Compound  Space group  Case  Functional  Remark  Result
CuSi₂P₃  Cc  Se substitutional on P (Se_{P}) (site 2 of 3), 1 in 18  SevenNet-l3i5+D3(BJ) (machine-learned potential)  -  ΔE_sub 0.22 eV
Ga₆P₄AsSb  Pm  -  r²SCAN  -  calculated maximum gap around the Fermi energy 0.741 eV; calculated HOMO-LUMO energy gap ΔEHL 0.741 eV
ZrRuAl  Cmcm  (100)-oriented surface, 4.1 Å film  r²SCAN  -  workfunction 4.40 eV
Sc₂NO  C2/c  -  DFT-LDA  -  DOS near EF (about ±0.4 eV) 0.263 states/eV per atom
AgCuF₆  R3̄  (101̄0)-oriented surface, 6.1 Å film  r²SCAN  -  mean nearest-neighbour distance 1.858 Å; extent of the slab's atomic coordinates along the surface normal 6.718 Å; shortest interatomic contact 1.726 Å
Sc₄FeBi  C2/c  (001)-oriented surface, 5.2 Å film  GGA-PBEsol  -  workfunction 3.16 eV
MnAuCuAl  F4̄3m  (110)-oriented surface, 8.6 Å film  TASK  -  net magnetic moment μ 1.11 μB per atom
Sc₂IrBiO₈  Cmmm  neutral Ir on the Sc site (Ir_{Sc}), 24-atom cell, from the pure elements  SevenNet-l3i5 (machine-learned potential)  not the ground state  defect formation enthalpy ΔHf 6.94 eV